Computed values

Formula; Case; Functional; Remark; Core-level C 1s binding-energy shift (relative to C bonded to 2 H, N and C in gaseous Hf(NEt2)4, a mean over 8 such atoms) [eV]
hydroxylated α-cristobalite SiO2(101) (single silanols, 4.9 OH/nm²); "C atom (in C12H29HfN3; bonded to 2 H, N and C; one of 5 alike) of the adsorbed product of the step O-Hf(NEt2)3* + H → O-Hf(NEt2)2(NEtCHMe)* + H2 (earlier: Hf(NEt2)4 binds at O-H and loses NEt2 as HNEt2), adsorption density 0.61 nm⁻²"; HSE06 ΔSCF on r²SCAN+rVV10 geometries; "not checked against measurements; the product may have lower forms"; 0.05